Computed values

We ran GGA-PBEsol on a Ca$_4$Au$_2$Ge(10$\bar{1}$1) slab [R$\bar{3}$m, #166] (film 4.3 angstroms in thickness) and found that its γ$_{surf}$ is 0.76 J/m^2. When substitutional cadmium on the tungsten site (Cd$_{\mathrm{W}}$) in W$_2$C [P$\bar{3}$1m, #162] (1 out of 18) is calculated with rev-vdW-DF2, the DOS within ~0.4 eV of E$_F$ is 0.491 states/eV per atom. When the (010) surface of HfVO4 [P2/c] (5.1 Å film) is calculated with LDA+SOC, the DOS within ~0.2 eV of E$_F$ is 0.396 states/eV per atom, the largest single-site spin moment (m$_{max}$) is 0.879 Bohr magnetons and the largest magnitude of the atomic orbital moment μ$_L$ is 0.062 Bohr magnetons. We ran r²SCAN+D3(BJ) on Na$_2$CdSiSeS$_3$ [Cm, #8] and found that its calculated energy band gap is 2.80 eV. We ran rVV10 on a neutral copper-on-hafnium antisite defect (Cu$_{\mathrm{Hf}}$) in Cu$_2$HfSe$_3$ [P2$_1$/m, #11] (24-atom host supercell) (remark: doubtful) and found that its total spin magnetic moment of the cell is 0.423 Bohr magnetons and its largest single-site spin moment (m$_{max}$) is 0.031 Bohr magnetons. When a Ba$_3$In$_2$Ge$_2$(100) slab [Immm, #71] (film 11.2 angstroms in thickness) is calculated with r²SCAN+SOC (remark: doubtful: it includes the strain energy of another functional's geometry), the γ$_{surf}$ is 0.74 J/m^2. We ran r²SCAN+D3(BJ) on Hf$_3$ZrS$_5$Te$_3$ [Pm, #6] and found that its length of lattice vector a is 6.483 Å, its b-axis length is 3.755 Å and its c is 12.67 Å. When an Ag$_2$TeO$_3$(001) slab [P2$_1$/c, #14] (film 7.2 angstroms in thickness) is calculated with HSE, the calculated min. direct gap is 3.446 eV. We ran optB88-vdW on WSnTe4 [P1] and found that its DOS within ~0.4 eV of E$_F$ is 0.600 states/eV per atom. When an AuAg$_4$Al(010) slab [Cmmm, #65] (film 18.8 angstroms in thickness) is calculated with HSE, the calculated energy band gap is 0.00 eV. When a W$_4$Mo$_3$(001) slab [C2/m, #12] (film 10.4 angstroms in thickness) is calculated with r²SCAN, the average nearest-neighbor distance is 2.626 Å, the z$_{max}$ − z$_{min}$ of the slab's atomic positions is 9.264 Å and the smallest interatomic separation is 2.554 Å. We ran GGA-PBEsol on a neutral silicon-on-germanium antisite defect (Si$_{\mathrm{Ge}}$) in ordered TiSi$_{0.5}$Ge$_{0.5}$ [Pmmm, #47] (32-atom host supercell) and found that its DOS within ~0.4 eV of E$_F$ is 0.638 states/eV per atom. We ran GGA-PBEsol on substitutional nickel on the platinum site (Ni$_{\mathrm{Pt}}$) (next to 12 Pt) in Pt$_7$Sn [Fm$\bar{3}$m, #225] (1 out of 28) (remark: doubtful) and found that its total spin magnetic moment of the cell is 2.14 Bohr magnetons. We ran PBEsol+DMFT on substitutional mercury on the zinc site (Hg$_{\mathrm{Zn}}$) in MnZnGa$_2$ [P4/mmm, #123] (1 out of 8) and found that its maximum long-time d-shell magnetic moment in the paramagnetic phase is 3.001 Bohr magnetons and its largest equal-time local magnetic moment of any d shell is 3.256 Bohr magnetons. We ran r²SCAN+D3(BJ) on Ga3B5N7As [R3m] and found that its length of lattice vector a is 2.737 Å and its c is 65.71 Å. We ran MS-PBEl on neutral interstitial W (Wᵢ) in WMnO₄ [Cmcm] (36-atom cell) (remark: not the ground state) and found that its total spin magnetic moment of the cell is 30 Bohr magnetons and its largest single-site spin moment (m$_{max}$) is 4.508 Bohr magnetons. We ran HSE on substitutional carbon on the phosphorus site (C$_{\mathrm{P}}$) (5-fold site) in β-WP$_2$ (6.25% C doping) and found that its DOS within ~0.4 eV of E$_F$ is 0.155 states/eV per atom. When CrMo$_3$B$_4$ [Cm, #8] is calculated with OFR2 (remark: doubtful: it includes the strain energy of another functional's geometry), the mixing enthalpy with respect to Cmcm CrB and Cmcm MoB is 29.89 meV atom⁻¹. When a (001) film of Sc$_2$N (ca. 7 Å thick) is calculated with PBEsol+SOC, the DOS within ~0.2 eV of E$_F$ is 1.127 states/eV per atom. We ran GGA-PBEsol on Zr$_3$PtNi$_2$Zn$_3$ [P$\bar{6}$2m, #189] (remark: without LO-TO splitting) and found that its highest Γ-point phonon frequency is 236 cm-1. We ran AM05 on a neutral fluorine vacancy (V$_{\mathrm{F}}$) (site 1 of 3) in CsSnF$_3$ [Pnma, #62] (40-atom host supercell) and found that its calculated width of the largest electronic gap close to E$_F$ is 2.358 eV and its calculated energy of the lowest unoccupied state relative to the highest occupied state is 0.038 eV. When a BaPdO$_3$(11$\bar{2}$0) slab [P6$_3$mc, #186] (film 5.7 angstroms in thickness) is calculated with vdW-DF-cx (remark: doubtful: it includes the strain energy of another functional's geometry), the γ$_{surf}$ is 0.96 J/m^2. We ran r²SCAN on a neutral aluminum vacancy (V$_{\mathrm{Al}}$) (next to 4 P) in GaAl$_2$P$_2$Sb [Imm2, #44] (30-atom host supercell) and found that its average nearest-neighbor outward relaxation at the defect site is -0.035 Å and its largest host-atom relaxation distance is 0.118 Å. When substitutional cadmium on the indium site (Cd$_{\mathrm{In}}$) in Zr$_3$Pd$_2$In [P4/mmm, #123] (1 out of 4) is calculated with r²SCAN (remark: doubtful: the k-mesh, or the interpolation on it, may be too coarse), the length of lattice vector a is 3.128 Å, the c is 11.95 Å and the average distance from the dopant site to its 12 nearest neighbors is 3.134 Å.